Simulation summary

With r2SCAN ΔSCF on r2SCAN+rVV10 geometries, we obtain for a C atom (in C6H10; bonded to 2 H and 2 C; one of 2 alike) of reacted 3-hexyne (inserted into a surface Si-O bond) on dried amorphous SiO2, with strained, exposed Si and 1.4 free OH per nm² (coverage 0.69 per nm²) (remark: its lab check passed, but had no case like this; one small patch, and a learned potential made the glass; the surface is metastable, as it has a lower form; other products may be lower) a binding energy Eb of the carbon 1s level with respect to the vacuum level of the surface without adsorbates (calibrated to one measured line) of 290.60 eV.
Calculations on a C atom (bonded to H, O and C, and to 2 Ru of the surface) of intact adsorbed butanal on bare Ru(0001) (coverage 0.99 per nm²) with PBEsol ΔSCF on r2SCAN+rVV10 geometries (remark: its lab check passed, but had no case like this) yield a C 1s binding energy (referenced to the Fermi level, calibrated to one measured line) of 285.69 eV.